Computed values

Calculations on Cs<sub>3</sub>RbGeSi<sub>3</sub> (No. 218) with r2SCAN meta-GGA yield a net magnetic moment μ of 0.00 μB/atom.
With r2SCAN meta-GGA, we obtain for MgScSbO<sub>5</sub> (No. 2) a net magnetic moment μ of 0.00 μB/atom.
With r2SCAN meta-GGA, we obtain for SrMo<sub>2</sub>O<sub>6</sub> (No. 51) (remark: the magnetic order is undecided) a net magnetic moment μ of 0.22 μB/atom.
Calculations on TiTe (P63/mmc) with r2SCAN+rVV10 yield a net magnetic moment μ of 0.00 μB/atom.
With r2SCAN+U, we obtain for Ti<sub>2</sub>AsF (No. 166) a net magnetic moment μ of 0.00 μB/atom.
Calculations on K4LiSn2N3 (P21) with r2SCAN meta-GGA yield a net magnetic moment μ of 0.00 μB/atom.
With r2SCAN+rVV10, we obtain for Sc<sub>2</sub>Ge<sub>2</sub>SeF<sub>13</sub> (No. 2) a net magnetic moment μ of 0.00 μB/atom.
With r2SCAN meta-GGA, we obtain for Ni<sub>5</sub>B<sub>3</sub> (No. 15) a net magnetic moment μ of 0.00 μB/atom.